First-principles data

When Tl₄Cr₂F₂ICl₅ in C2/m is calculated with HISS, the largest spin moment on one atom is 3.306 μB. When the (100) surface plane of CrSnO₄ in I4̄m2 (5.7 Å film) is calculated with r²SCAN, the largest spin moment on one atom is 2.013 μB, the density of states within about 0.2 eV of the Fermi level is 0.249 states/eV per atom and the spin polarisation near the Fermi level is 100 %.